DFT results

When a neutral Rh vacancy in CoFeRh4S8 (space group F-43m) (Rh-rich) is calculated with DFT (r2SCAN) (remark: ends as Co on Rh's site beside a vacancy of Co), the change in net magnetic moment is 5 μB.